First-principles data

RbFe2As2 [I4/mmm]
functional: r²SCAN
ρ: 5.04 g cm⁻³
energy relative to the most stable decomposition products: -85 meV per atom
cohesive energy (E$_{coh}$): 3.56 eV per atom

orthorhombic CoGe [Pnma]
functional: r²SCAN
ρ: 8.37 g cm⁻³
energy relative to the most stable decomposition products: -84 meV per atom
cohesive energy (E$_{coh}$): 4.41 eV per atom
experiment: CoGe (Ni3Sn4 type, C2/m): density = 8.24 g/cm³ (pycnometric)

monoclinic Co$_{5}$O$_{8}$ [C2]
functional: r2SCAN+U
ρ: 5.45 g cm⁻³
energy relative to the most stable decomposition products: 98 meV per atom

SbAsO4 [P21/m]
functional: r2SCAN+D3
ρ: 4.89 g cm⁻³
energy relative to the most stable decomposition products: 27 meV per atom

rhombohedral GeI$_{3}$ [R$\bar{3}$]
functional: rev-vdW-DF2
ρ: 4.49 g cm⁻³
energy relative to the most stable decomposition products: 33 meV per atom

orthorhombic RaSi$_{2}$O$_{3}$S$_{2}$ [Cmc2$_{1}$]
functional: r2SCAN+rVV10
ρ: 3.79 g cm⁻³
energy relative to the most stable decomposition products: 114 meV per atom
cohesive energy (E$_{coh}$): 5.67 eV per atom

MnCr2O4 [Fd-3m]
functional: GGA-PBE
ρ: 4.92 g cm⁻³
energy relative to the most stable decomposition products: -21 meV per atom
cohesive energy (E$_{coh}$): 5.36 eV per atom
experiment: density = 4.97 g/cm³ (cubic, 293 K)

orthorhombic CuLa$_{2}$TlSe$_{4}$ [Cmcm]
functional: r²SCAN
ρ: 6.19 g cm⁻³
energy relative to the most stable decomposition products: 8 meV per atom
cohesive energy (E$_{coh}$): 4.59 eV per atom

CsFe2O4 [I-4]
functional: r2SCAN+U
ρ: 3.81 g cm⁻³
energy relative to the most stable decomposition products: 145 meV per atom

AuGaSn [P4/nmm]
functional: r²SCAN
ρ: 9.69 g cm⁻³
cohesive energy (E$_{coh}$): 3.29 eV per atom
electronic density of states at the Fermi level N(E$_{F}$): 0.33 per eV per atom

tetragonal ScHoO$_{2}$Br$_{2}$ [P4mm]
functional: r2SCAN+rVV10
ρ: 5.90 g cm⁻³

orthorhombic Lu$_{3}$PS$_{3}$ [Pmmm]
functional: r²SCAN
ρ: 6.74 g cm⁻³
energy relative to the most stable decomposition products: 37 meV per atom
cohesive energy (E$_{coh}$): 5.74 eV per atom